First-principles data

| Compound | Symmetry | Theory | Result |
|---|---|---|---|
| CoRuTa4 | P4/mmm | DFT (PBEsol) | density of states at the Fermi level 1.020 states/eV per atom; spin polarisation near the Fermi level -14.90 %; largest spin moment on one atom 0.342 μB |
| LuSe | P63/mmc, hexagonal | DFT-LDA | density of states at the Fermi level 0.708 states/eV per atom; mean Fermi velocity 4.206 10⁵ m/s |